- Rb2PuO4 (space group I4/mmm, no. 139): HSE theoretical Eg (direct) 2.73 eV
- DyTmCu2O4 (space group P-3m1, no. 164): r²SCAN (remark: 4f levels left out) theoretical Eg (direct) 3.02 eV
- ZnV3O8 (space group P21/m, no. 11): HSE theoretical Eg (direct) 2.11 eV
- NaNbSe2 (space group P63/mmc, no. 194): HSE theoretical Eg (direct) 1.52 eV, theoretical band gap including spin-orbit coupling 0.97 eV
- Cs2KTbF6 (space group I4/m, no. 87): r²SCAN (remark: 4f levels left out) theoretical Eg (direct) 7.55 eV
- Cs3Ca2US6 (space group C2/m): HSE theoretical Eg (direct) 2.99 eV
- Sr2GeO4 (space group P21/c, no. 14): HSE theoretical Eg (direct) 5.52 eV, theoretical band gap including spin-orbit coupling 5.52 eV
- SrCaMgCl6 (space group P-31c): HSE theoretical Eg (direct) 6.87 eV, theoretical band gap including spin-orbit coupling 6.86 eV
- LiBi2MnO6 (space group R3, no. 146): r²SCAN+U theoretical Eg (direct) 0.70 eV, theoretical band gap including spin-orbit coupling 0.65 eV
- C8H6N2S6 (space group P21/c): r²SCAN+rVV10 theoretical Eg (direct) 0.83 eV
- pyrite-type CdS2: r²SCAN theoretical Eg (direct) 1.86 eV
- Rb2LiNiF6 (space group I4/mmm, no. 139): HSE theoretical Eg (direct) 3.29 eV
- RaCa2Y6O12 (space group P-6, no. 174): HSE theoretical Eg (direct) 4.67 eV, theoretical band gap including spin-orbit coupling 4.68 eV, theoretical lowest direct energy gap with spin–orbit effects 4.68 eV
- LaPaV2O8 (space group I-4, no. 82): HSE theoretical Eg (direct) 1.58 eV, theoretical band gap including spin-orbit coupling 1.53 eV
- Sr3SeO6 (space group P21/c, no. 14): HSE theoretical Eg (direct) 4.82 eV, theoretical band gap including spin-orbit coupling 4.75 eV
- SrAlF5 (space group P21/c, no. 14): HSE theoretical Eg (direct) 9.83 eV, theoretical band gap including spin-orbit coupling 9.82 eV